Relaxed structures from a DFT study of interstitial F at the In core of the 30° Shockley partial in InP (F-43m)

They can include metastable forms and reference structures, such as a clean host or a free molecule. Learned potentials proposed many of the starting structures, and made any amorphous part.

The defect in the dipole's cell (FIn288P288, charge -1), relaxed in r2SCAN:
577
Lattice="22.3452 -20.4671 0.9988 21.172 20.4671 -0.9253 0 0 16.707" pbc="T T T"
P 13.006 9.786 -0.407
In 27.55 7.223 -0.259
P 27.516 9.776 -0.257
In 15.435 10.623 -0.277
In 29.911 10.641 -0.339
P 15.467 13.187 -0.251
P 17.896 6.385 -0.228
P 25.147 6.373 -0.195
In 20.312 7.225 -0.193
P 20.285 9.78 -0.208
In 22.697 10.628 -0.204
P 22.699 13.184 -0.165
In 17.89 14.039 -0.172
In 25.104 14.035 -0.2
In 25.218 3.818 -0.136
P 17.962 16.601 -0.075
P 25.13 16.59 -0.116
In 20.388 17.468 -0.056
In 15.857 0.439 0.036
In 22.947 0.413 0.031
P 13.52 -0.482 0.141
In 27.998 -2.986 0.235
In 13.549 -3.035 0.293
P 32.978 -3.736 0.36
In 11.178 -6.564 0.483
In 32.949 -6.328 0.481
P 11.226 -4.05 0.494
P 8.74 -7.286 0.621
In 6.347 -3.005 0.738
In 35.439 -3.01 0.834
P 6.391 -0.443 0.872
In 4.058 0.469 0.991
P 42.951 -0.439 1.104
In 40.556 0.425 1.171
P 4.404 3.003 1.241
P 35.833 -0.497 1.328
In 6.859 3.83 1.304
In 33.627 0.666 1.443
P 6.921 6.388 1.418
In 35.983 3.93 1.489
P 35.984 6.466 1.546
P 9.972 -0.638 1.639
In 9.361 7.201 1.616
P 11.891 2.92 1.717
P 33.579 3.162 1.724
In 31.152 7.286 1.707
P 31.135 9.829 1.736
In 11.795 10.662 1.663
In 14.301 3.821 1.844
P 14.244 6.379 1.762
P 28.767 6.392 1.826
P 16.654 9.782 1.823
In 26.31 10.628 1.836
In 28.82 3.837 1.853
P 21.525 6.376 1.903
In 16.668 7.223 1.85
In 23.934 7.224 1.89
P 23.904 9.779 1.881
In 19.073 10.628 1.879
P 19.093 13.187 1.917
P 26.306 13.183 1.874
In 21.508 14.041 1.933
P 31.425 -0.412 2.044
P 19.186 2.974 1.954
P 26.432 2.969 1.957
In 21.596 3.821 1.968
P 21.568 16.6 2.026
In 23.979 17.468 1.999
P 24.19 -0.44 2.118
In 12.243 0.41 2.144
In 19.348 0.425 2.134
In 26.588 0.416 2.085
In 21.938 -16.618 2.243
P 16.949 -0.429 2.185
P 19.526 -17.481 2.288
P 22.007 -14.059 2.331
In 24.425 -13.209 2.337
In 22.001 -6.39 2.338
P 21.935 -3.835 2.263
In 17.104 -2.981 2.298
In 24.347 -2.992 2.272
In 17.22 -13.176 2.388
P 17.209 -10.627 2.421
P 24.449 -10.648 2.369
In 19.619 -9.786 2.372
In 26.872 -9.803 2.414
P 19.589 -7.233 2.355
P 26.866 -7.24 2.384
In 14.755 -6.403 2.445
P 14.711 -3.849 2.406
P 29.256 -3.821 2.354
In 31.683 -2.956 2.402
In 29.29 -6.389 2.458
In 9.963 -3.1 2.479
P 31.726 -10.688 2.56
In 12.377 -9.814 2.562
P 12.359 -7.267 2.607
P 34.163 -7.225 2.598
In 7.533 -6.434 2.714
In 36.602 -6.428 2.835
P 7.559 -3.885 2.776
In 7.823 0.429 2.805
P 36.661 -3.865 2.93
In 39.103 -3.013 3.021
P 2.975 -0.44 3.1
In 0.589 0.436 3.157
P 39.361 -0.457 3.262
In 37.011 0.467 3.381
P 8.133 2.928 3.375
P 37.121 3.019 3.569
In 10.592 3.72 3.747
P 10.584 6.307 3.726
In 34.782 7.274 3.656
In 32.34 3.958 3.794
P 32.359 6.486 3.798
In 13.001 7.207 3.834
P 13.007 9.783 3.772
In 29.923 10.664 3.828
In 27.55 7.241 3.912
P 27.524 9.794 3.916
In 15.433 10.625 3.905
P 15.461 13.19 3.935
P 15.527 2.968 3.97
P 30.003 3.007 3.97
In 17.951 3.815 4.026
In 25.214 3.828 4.032
P 17.888 6.372 3.951
P 25.15 6.382 3.977
In 20.305 7.22 3.985
P 20.287 9.779 3.968
In 22.699 10.632 3.973
P 22.716 13.191 4.011
In 17.885 14.034 4.008
In 25.124 14.051 3.976
In 30.168 0.465 4.093
P 22.817 2.97 4.062
P 17.949 16.594 4.108
P 25.191 16.612 4.059
In 20.372 17.458 4.124
P 20.585 -0.439 4.208
P 27.798 -0.442 4.197
In 15.657 0.423 4.234
In 22.975 0.419 4.189
P 23.128 -17.473 4.331
In 25.552 -16.613 4.336
In 20.722 -2.99 4.346
In 18.359 -16.605 4.394
P 25.628 -14.056 4.43
In 20.809 -13.198 4.426
P 23.216 -7.236 4.433
In 18.381 -6.394 4.447
P 18.321 -3.841 4.379
P 25.58 -3.837 4.378
In 28.001 -2.994 4.419
P 13.22 -0.438 4.367
P 18.398 -14.048 4.47
In 28.055 -13.212 4.497
P 20.819 -10.64 4.459
P 28.09 -10.649 4.515
In 16.005 -9.797 4.522
In 23.235 -9.795 4.454
P 15.977 -7.248 4.516
In 25.636 -6.397 4.461
In 13.478 -2.985 4.472
P 13.602 -10.654 4.618
In 30.518 -9.804 4.629
P 30.528 -7.227 4.569
P 32.975 -3.754 4.557
In 11.114 -6.355 4.668
In 32.951 -6.347 4.664
P 11.06 -3.767 4.688
P 8.733 -7.254 4.794
In 6.434 -2.998 4.906
In 35.426 -3.007 5.009
P 6.737 -0.44 4.999
In 4.294 0.428 5.135
P 42.893 -0.448 5.291
P 35.717 -0.446 5.416
In 40.516 0.435 5.371
P 4.443 2.983 5.408
In 6.884 3.814 5.459
P 6.933 6.378 5.581
In 35.993 3.927 5.686
P 35.976 6.463 5.743
In 9.366 7.202 5.784
In 11.797 10.664 5.841
In 33.551 0.681 5.872
P 11.843 2.882 5.924
P 33.565 3.165 5.885
P 14.232 6.356 5.944
In 31.136 7.302 5.891
P 31.129 9.841 5.905
In 14.273 3.789 6.035
P 28.753 6.406 6.001
In 16.658 7.21 6.028
P 16.652 9.772 5.999
In 26.307 10.624 6.013
P 19.191 2.973 6.126
P 26.407 2.97 6.13
In 21.599 3.821 6.141
In 28.784 3.856 6.053
P 21.526 6.374 6.077
In 23.934 7.222 6.066
P 23.902 9.776 6.057
In 19.073 10.622 6.055
P 19.097 13.182 6.091
P 26.299 13.176 6.056
In 21.512 14.04 6.106
P 31.369 -0.44 6.233
P 21.577 16.599 6.193
In 23.987 17.475 6.157
P 16.966 -0.439 6.28
P 24.162 -0.445 6.294
In 19.358 0.423 6.266
In 26.551 0.418 6.26
In 21.935 -16.611 6.428
P 21.93 -3.839 6.447
P 19.523 -17.476 6.476
P 22.003 -14.055 6.51
In 24.419 -13.199 6.517
P 24.447 -10.642 6.546
P 19.585 -7.235 6.54
In 21.998 -6.394 6.519
P 14.71 -3.858 6.532
P 29.25 -3.824 6.541
In 17.101 -2.989 6.453
In 24.341 -2.996 6.451
In 17.216 -13.179 6.573
P 17.205 -10.63 6.608
In 19.616 -9.789 6.553
In 26.87 -9.802 6.596
P 26.864 -7.239 6.562
In 14.759 -6.41 6.602
In 29.288 -6.393 6.642
In 31.685 -2.992 6.612
In 12.1 0.398 6.564
P 31.728 -10.687 6.734
In 12.375 -9.818 6.698
P 12.36 -7.273 6.695
P 34.162 -7.225 6.782
In 7.526 -6.447 6.903
In 9.928 -3.096 6.916
In 36.593 -6.401 7.013
P 7.529 -3.903 6.997
P 36.639 -3.831 7.117
In 39.089 -3.005 7.198
P 3.006 -0.429 7.189
In 7.683 0.447 7.23
In 0.613 0.435 7.279
P 39.285 -0.444 7.431
In 36.906 0.456 7.587
P 8.089 2.965 7.577
P 9.932 -0.629 7.746
P 37.1 3.01 7.763
In 34.762 7.299 7.848
In 10.563 3.741 7.94
P 10.575 6.321 7.905
P 13.007 9.785 7.948
In 32.327 3.95 8.002
P 32.346 6.487 7.963
In 12.998 7.21 8.01
In 29.905 10.65 8.004
P 15.56 2.971 8.144
P 29.981 3.007 8.135
P 17.898 6.383 8.127
In 27.539 7.231 8.101
P 20.287 9.778 8.147
P 27.512 9.782 8.095
In 15.434 10.629 8.076
P 15.465 13.196 8.099
P 22.806 2.965 8.242
In 17.971 3.83 8.2
In 25.204 3.821 8.22
P 25.14 6.374 8.156
In 20.315 7.223 8.163
In 22.699 10.625 8.152
P 22.701 13.181 8.19
In 17.891 14.039 8.179
In 25.106 14.033 8.155
P 25.133 16.588 8.239
In 30.115 0.463 8.285
P 17.962 16.599 8.271
In 20.388 17.467 8.294
P 20.533 -0.436 8.387
P 27.747 -0.446 8.355
In 15.86 0.439 8.39
In 22.934 0.412 8.366
P 23.14 -17.476 8.5
In 25.564 -16.616 8.497
In 20.702 -2.987 8.521
P 13.523 -0.482 8.494
In 18.337 -16.612 8.579
P 25.632 -14.059 8.597
In 20.804 -13.204 8.607
P 20.818 -10.647 8.637
In 23.233 -9.801 8.634
P 23.214 -7.244 8.611
In 18.365 -6.389 8.625
In 25.631 -6.402 8.639
P 18.296 -3.834 8.556
P 25.57 -3.844 8.554
In 13.55 -3.034 8.646
In 27.986 -2.991 8.602
P 18.393 -14.056 8.651
In 28.063 -13.226 8.665
P 28.091 -10.659 8.689
In 15.988 -9.789 8.702
P 15.957 -7.235 8.697
P 30.528 -7.234 8.749
P 32.983 -3.756 8.75
P 13.574 -10.618 8.798
In 30.518 -9.81 8.805
In 11.178 -6.563 8.836
In 32.949 -6.341 8.847
P 11.227 -4.05 8.847
P 8.738 -7.279 8.97
In 6.349 -3.006 9.093
In 35.424 -2.916 9.205
P 6.395 -0.445 9.226
In 4.063 0.468 9.346
P 42.941 -0.439 9.443
In 40.544 0.424 9.509
P 35.574 -0.374 9.599
P 4.407 3.002 9.597
In 6.862 3.829 9.658
P 6.922 6.387 9.771
In 35.912 3.896 9.873
P 35.968 6.443 9.91
P 9.975 -0.638 9.993
P 33.518 3.105 10.033
In 9.362 7.2 9.97
In 11.797 10.661 10.02
P 11.893 2.92 10.071
P 14.245 6.379 10.117
In 31.13 7.317 10.058
P 31.127 9.854 10.081
In 14.303 3.82 10.198
P 28.756 6.395 10.179
In 16.669 7.224 10.203
P 16.655 9.783 10.173
P 23.906 9.777 10.238
In 19.074 10.629 10.232
In 26.312 10.628 10.195
P 26.306 13.182 10.23
P 31.276 -0.453 10.339
P 19.189 2.972 10.31
P 26.413 2.969 10.31
In 21.599 3.818 10.327
In 28.803 3.839 10.253
P 21.528 6.373 10.259
In 23.937 7.221 10.251
P 19.093 13.188 10.269
In 21.507 14.042 10.287
In 26.527 0.415 10.427
P 21.567 16.601 10.377
In 23.978 17.467 10.352
P 24.143 -0.451 10.461
P 16.954 -0.429 10.538
In 12.246 0.41 10.498
In 19.354 0.423 10.489
P 19.526 -17.485 10.645
In 21.937 -16.621 10.599
P 21.923 -3.843 10.616
In 24.333 -3 10.625
P 22.005 -14.063 10.685
In 17.201 -13.189 10.749
In 24.423 -13.214 10.692
P 24.444 -10.655 10.723
In 19.61 -9.794 10.726
P 26.854 -7.253 10.739
P 19.581 -7.24 10.709
In 21.993 -6.397 10.692
P 29.226 -3.845 10.716
In 17.105 -2.981 10.651
P 17.201 -10.637 10.777
In 26.866 -9.813 10.769
In 14.755 -6.401 10.799
In 29.276 -6.405 10.818
P 14.712 -3.848 10.76
In 9.964 -3.101 10.833
In 31.64 -2.957 10.761
In 33.505 0.664 10.842
P 31.728 -10.69 10.914
In 12.376 -9.81 10.92
P 12.359 -7.263 10.961
P 34.166 -7.229 10.958
In 7.534 -6.436 11.07
P 7.561 -3.886 11.131
In 36.597 -6.403 11.177
In 7.825 0.427 11.16
P 36.658 -3.84 11.268
In 39.104 -3.01 11.367
P 2.968 -0.44 11.449
In 0.58 0.434 11.503
P 39.35 -0.458 11.579
In 36.958 0.379 11.672
P 8.134 2.927 11.73
P 37.096 2.961 11.911
In 34.772 7.275 12.017
In 10.593 3.72 12.101
In 32.358 4.019 12.112
P 10.585 6.306 12.08
P 32.336 6.54 12.137
P 13.008 9.782 12.127
In 13.001 7.206 12.188
In 29.924 10.663 12.189
P 15.529 2.968 12.325
P 30.028 2.968 12.306
P 17.89 6.372 12.304
P 25.155 6.376 12.336
In 20.307 7.22 12.341
In 27.556 7.236 12.278
P 20.287 9.779 12.322
P 27.526 9.791 12.274
In 15.432 10.629 12.252
In 22.7 10.632 12.328
P 15.46 13.193 12.273
In 25.124 14.051 12.332
In 30.053 0.385 12.411
P 22.821 2.967 12.424
In 17.954 3.814 12.382
In 25.221 3.821 12.403
P 22.715 13.192 12.365
In 17.883 14.037 12.359
P 25.189 16.612 12.414
P 27.682 -0.462 12.54
P 17.948 16.596 12.457
In 20.368 17.462 12.474
P 20.585 -0.44 12.568
In 15.662 0.423 12.589
In 22.977 0.417 12.557
P 23.127 -17.477 12.684
In 18.314 -16.625 12.74
In 25.55 -16.615 12.69
P 25.555 -3.854 12.732
P 18.32 -3.842 12.733
In 20.72 -2.991 12.701
P 13.224 -0.437 12.721
P 18.388 -14.064 12.821
P 25.627 -14.058 12.784
In 20.797 -13.209 12.778
P 20.811 -10.651 12.812
In 23.227 -9.805 12.807
P 23.204 -7.248 12.787
In 18.38 -6.394 12.801
In 25.623 -6.41 12.815
In 13.479 -2.985 12.827
In 27.971 -3.001 12.775
In 28.055 -13.215 12.851
P 28.09 -10.651 12.868
In 16.004 -9.795 12.877
P 15.977 -7.246 12.87
P 30.532 -7.229 12.922
P 32.992 -3.741 12.893
P 13.603 -10.651 12.973
In 30.519 -9.804 12.981
In 11.114 -6.353 13.023
In 32.952 -6.325 13.012
P 11.061 -3.765 13.043
P 8.733 -7.254 13.151
In 6.433 -3 13.261
In 35.455 -2.965 13.365
P 6.731 -0.442 13.352
In 4.287 0.426 13.488
P 42.883 -0.445 13.634
In 40.498 0.428 13.704
In 33.537 0.662 13.714
P 35.824 -0.465 13.803
P 4.441 2.981 13.762
In 6.882 3.813 13.813
P 6.932 6.377 13.935
In 35.949 3.898 14.013
P 35.983 6.447 14.088
In 9.366 7.202 14.137
P 33.545 3.176 14.159
In 11.795 10.667 14.193
P 11.842 2.882 14.277
P 14.232 6.356 14.298
In 31.142 7.298 14.26
P 16.651 9.775 14.348
P 31.131 9.84 14.267
In 14.273 3.789 14.388
In 28.835 3.823 14.393
P 21.529 6.374 14.433
P 28.764 6.383 14.358
In 16.657 7.212 14.379
In 23.938 7.22 14.422
P 23.904 9.775 14.412
In 19.071 10.625 14.408
In 26.309 10.623 14.369
P 19.094 13.185 14.444
P 26.299 13.175 14.411
P 31.335 -0.436 14.467
P 19.193 2.973 14.482
P 26.436 2.968 14.494
In 21.602 3.82 14.5
In 21.508 14.043 14.458
P 21.571 16.602 14.545
In 23.982 17.477 14.511
P 16.97 -0.438 14.637
In 19.363 0.423 14.627
In 26.558 0.415 14.648
P 24.165 -0.445 14.668
P 19.508 -17.481 14.817
In 21.919 -16.617 14.776
P 21.928 -3.84 14.804
In 17.103 -2.988 14.808
In 24.339 -2.997 14.808
P 21.999 -14.06 14.86
In 17.211 -13.182 14.922
In 24.415 -13.204 14.869
P 24.443 -10.647 14.898
In 19.616 -9.79 14.907
In 26.866 -9.807 14.948
P 19.585 -7.236 14.894
P 26.858 -7.247 14.913
In 21.996 -6.394 14.874
P 14.711 -3.857 14.887
P 29.242 -3.837 14.882
In 31.66 -2.933 14.903
In 12.099 0.397 14.916
P 17.207 -10.631 14.961
P 12.36 -7.272 15.05
In 14.76 -6.409 14.956
In 29.281 -6.397 14.988
P 31.728 -10.688 15.088
In 12.375 -9.817 15.052
P 34.162 -7.222 15.13
In 7.528 -6.45 15.261
In 9.927 -3.096 15.27
In 36.6 -6.419 15.361
P 7.529 -3.905 15.352
P 36.663 -3.86 15.455
P 2.995 -0.427 15.542
In 39.1 -2.997 15.553
In 0.599 0.435 15.629
In 7.68 0.447 15.582
P 39.335 -0.445 15.798
In 36.937 0.421 15.916
P 8.088 2.965 15.93
P 9.929 -0.629 16.099
F 33.618 0.726 16.079
P 37.094 2.986 16.092
In 34.766 7.297 16.18
In 10.562 3.74 16.293
In 32.405 3.908 16.297
P 10.574 6.321 16.258
P 32.362 6.462 16.324
In 12.996 7.211 16.362
P 15.558 2.972 16.497
P 30.043 2.985 16.49
In 30.218 0.429 16.578
P 22.816 2.966 16.6
In 17.968 3.833 16.552
P 27.817 -0.436 16.728
P 23.133 -17.476 16.848
In 25.558 -16.616 16.848
P 20.543 -0.433 16.75
In 18.324 -16.622 16.922
P 25.631 -14.059 16.949
P 18.299 -3.831 16.912
P 25.58 -3.84 16.908
In 20.705 -2.984 16.878
P 18.395 -14.061 16.998
In 20.803 -13.206 16.958
In 28.061 -13.225 17.018
P 28.092 -10.657 17.042
P 20.821 -10.647 16.99
In 23.235 -9.799 16.987
P 23.218 -7.241 16.965
In 18.367 -6.386 16.979
In 25.636 -6.398 16.991
P 13.579 -10.619 17.149
In 15.991 -9.787 17.052
P 15.959 -7.234 17.05
P 30.53 -7.229 17.096
In 30.519 -9.807 17.158
